{"compound": "oxygen vacancy near the a-ZrO2/a-Al2O3 interface", "system": "d_int = 5.2 Å (in a-Al2O3, from interface #1)", "method": "TASK", "remark": "one site in one model; shallow levels aren't counted; a nearby site is lower; a lower state of another sort isn't counted; a lower structure may be missing", "stable charge with the Fermi level at the VBM of amorphous ZrO2 [e]": 2, "stable charge with the Fermi level at the CBM of amorphous ZrO2 [e]": 0.00}